At the r²SCAN with HSE06's shift level, a-Te-Si (30 at.% Si, balance Te) (remark: a learned potential made the glass) shows a refractive index at 1550 nm of 2.972.
According to r²SCAN+rVV10, a-Ta0.5Nb0.3Bi0.2O2.3 (remark: a learned potential made the glass) has a density of 6.59 g/cm³.